formula & symmetry & theory & result \\
\hline
CaZnGaSi$_{5}$As$_{2}$ & P$\bar{3}$m1 & r2SCAN & formation energy from the elements -0.37 eV/atom \\
Pt$_{4}$Te$_{3}$Se & R3m & r²SCAN+D4 & volume per atom 22.2 A^3/atom \\
ZnGe$_{4}$Te$_{5}$ (01$\bar{1}$3) surface & P3m1 & r2SCAN & γ$_{surf}$ 0.30 J/m2 \\
In$_{2}$Ga$_{2}$SiTe$_{4}$ & P$\bar{4}$ & r²SCAN+rVV10 & total magnetic moment per atom 0.00 μB/atom \\